According to PET-MAD-S 1.6 (machine-learned potential), Y2ZnIn (space group P4/mmm) has a VRH shear modulus G of 28.50 GPa, a VRH-averaged elastic modulus E of 73.41 GPa, an elastic modulus C11 of 87.67 GPa, an elastic modulus C12 of 43.03 GPa, an elastic modulus C13 of 47.17 GPa and an elastic modulus C33 of 70.71 GPa.
At the hybrid DFT (HSE06) level, neutral Nb on the Rh site (site 1 of 4) in Rh₇Nb₃ (space group No. 2) (30-atom cell) shows a D(E) averaged from about 0.4 eV below to about 0.4 eV above EF of 0.508 states/eV per atom.